Calculated properties

Crystal & Symmetry & Case & Theory & Result \\
\hline
4H-silicon carbide & P6$_{3}$mc & sulfur–scandium complex (SC–ScSi), 4H polytype, charge +1, C3v symmetry, atom: the defect's S, with 3 Si and 1 Sc as neighbours & PBEsol at r2SCAN's lattice & largest wavenumber from the one-atom partial Hessian (rest of the lattice frozen) 392 cm⁻¹ \\
theta-alumina & - & vacancy–hydrogen complex (V$_{\mathrm{Al}}$–H$_{\mathrm{i}}$), charge -1, Cs symmetry, atom: the defect's H, with 1 O as neighbours & r2SCAN meta-GGA & largest wavenumber from the one-atom partial Hessian (rest of the lattice frozen) 3529 cm⁻¹; Einstein wavenumber along the intermediate principal axis (all other atoms fixed) 888 cm⁻¹; ν̃_E (softest axis, all other atoms fixed) 669 cm⁻¹ \\
c-boron arsenide & - & beryllium–hydrogen complex (Be$_{\mathrm{B}}$–H$_{\mathrm{i}}$), charge 0, Cs symmetry, atom: the defect's Be, with 1 H and 4 As as neighbours & r2SCAN meta-GGA & largest wavenumber from the one-atom partial Hessian (rest of the lattice frozen) 754 cm⁻¹; Einstein wavenumber along the intermediate principal axis (all other atoms fixed) 705 cm⁻¹; ν̃_E (softest axis, all other atoms fixed) 452 cm⁻¹ \\
zinc-blende indium phosphide & - & nitrogen–hydrogen complex (N$_{\mathrm{P}}$–H$_{\mathrm{i}}$), charge 0, C3v symmetry, atom: the defect's H, with 1 N as neighbours & r2SCAN meta-GGA & largest wavenumber from the one-atom partial Hessian (rest of the lattice frozen) 2952 cm⁻¹; Einstein wavenumber along the intermediate principal axis (all other atoms fixed) 861 cm⁻¹; ν̃_E (softest axis, all other atoms fixed) 861 cm⁻¹ \\